Calculations on the (101) C16 NiZr2 surface in I4/mcm, no. 140 (6.1 Å thick film) with PBE yield a work function φ of 3.6 eV.
With PET-MAD-S 1.6 (machine-learned potential), we obtain for Zn4Cd8Se3S5Te4 in P1, no. 1 a B_0 of 51 GPa.
Calculations on Bi_Hg in HgCu2Br4 in I-42m, no. 121 (1-in-5 replacement) with r²SCAN yield a lattice constant a of 5.651 Å, a c-axis lattice parameter of 12.37 Å, a mean distance between the dopant and its 4 nearest neighbours of 2.805 Å and a relative change in volume per atom of 2.394 %.
Calculations on AlGa2NP2 in P3m1, no. 156 with PBEsol yield a cell volume per atom of 17 Å3/atom.
With PBEsol, we obtain for a (110) film of GaP (gallium monophosphide) (thickness of about 10 Å, with substitution of the outermost P by As) an EA of 4.3 eV.
Calculations on ordered SnS1.4Se0.6 in P3m1, no. 156 with PET-OMat-S+D3(BJ) (machine-learned potential) yield a B_0 of 36 GPa.
Calculations on a sheet of InTe with HSE06 yield an EA of 3.6 eV.
With PBE+D3(BJ), we obtain for a sheet of SnSSe in P3m1 (1 layer) (remark: doubtful) an ionization potential (IP) of 6.3 eV.
Calculations on a neutral Sb-on-In antisite (site 2 of 3) in In3Al2As2Sb3 in Imm2 (30-atom cell, from the pure elements) with optB88-vdW (remark: doubtful: it includes the strain energy of another functional's geometry) yield a formation energy of 1.5 eV.
Calculations on MoSTe in R3m with PBE+D3(BJ) yield a cell volume per atom of 20 Å3/atom.
With r²SCAN, we obtain for Ag3Ni in Pm-3m, no. 221 (remark: doubtful) a N(E) within ~0.2 eV of E_F of 0.518 states/eV per atom.
Calculations on CoFeB2 in P21/m, no. 11 with PET-OMat-S (machine-learned potential) yield an enthalpy of formation of -0.4 eV atom⁻¹.
With r2SCAN0, we obtain for Ge_Sb in paraelectric antimony sulphoiodide (1-in-8 replacement) (remark: doubtful: a missing or small moment may come from starting with too little spin, or none) a computed largest energy gap near the Fermi level of 1.813 eV, a computed energy gap between occupied and unoccupied states of 0.000 eV, a net magnetic moment of the simulation cell (spin only) of 0.000 Bohr magnetons and a max. atomic spin moment m_s of 0.000 Bohr magnetons. In the lab, undoped SbSI (paraelectric, Pnma) shows an optical gap of 1.95 eV (300 K, optical absorption edge).
Calculations on GaInPAs in Pmm2, no. 25 with PET-MAD-S 1.6+D3(BJ) (machine-learned potential) yield a Voigt–Reuss–Hill shear modulus of 35.88 GPa, an aggregate Young's modulus Y (VRH) of 91.31 GPa, a ν_VRH of 0.272, an aggregate compressional wave velocity V_P of 4.761 km/s, a polycrystalline transverse sound velocity of 2.663 km/s and a θ_D from the mean sound velocity of 306.7 K.
With PBEsol, we obtain for Si_N (next to 3 Al and 1 In) in ordered In0.5Al0.5N in P3m1, no. 156 (1-in-18 replacement) a net magnetic moment of the simulation cell (spin only) of 0.997 Bohr magnetons and a max. atomic spin moment m_s of 0.176 Bohr magnetons.
Calculations on YPtGa3 in I-4m2 with LDA yield a N(E) within ~0.4 eV of E_F of 0.385 states/eV per atom.
With PBE, we obtain for PtCoCu4Ni2 in P4/mmm a lattice constant a of 3.632 Å, a c-axis lattice parameter of 7.343 Å, a mass per unit volume of 10.73 g/cm³, a mean NN distance of 2.546 Å, a mean bond length at the Ni site for 12-fold coordination of 2.578 Å and a mean bond length at the Cu site for 12-fold coordination of 2.578 Å.
With PBE, we obtain for the (11-20) surface of PdNiBiSb in P3m1 (8.3 Å film) a N(E) within ~0.2 eV of E_F of 0.633 states/eV per atom.
Calculations on O_N (site 3 of 3) in Sc5YN6 in P-3m1, no. 164 (x_O = 16.7%) with revTPSS yield a N(E) within ~0.4 eV of E_F of 0.143 states/eV per atom.
With PET-OMat-S (machine-learned potential), we obtain for the (11-20) surface of GaAlP2 in R3m (11.6 Å film) a specific surface energy of 0.8 J m-2.
With SevenNet-0 (machine-learned potential), we obtain for NiPdGeSi in Pmn21, no. 31 (remark: doubtful: it relaxed to a cell whose proportions differ from the given one's by over 8%) a B_0 of 140 GPa.
With LDA, we obtain for C_N (site 2 of 4) in GeSi2N4 in P21/m, no. 11 (1-in-16 replacement) a net magnetic moment of the simulation cell (spin only) of 1 Bohr magnetons and a max. atomic spin moment m_s of 0.325 Bohr magnetons.
Calculations on the (010) Zn2CdMgO4 surface in Amm2, no. 38 (12.0 Å thick film) with PBE yield a specific surface energy of 2.2 J m-2.
Calculations on the (110) surface of AgInTe2 in I-42d (7.0 Å film) with PBE yield an ionization potential (IP) of 5.2 eV.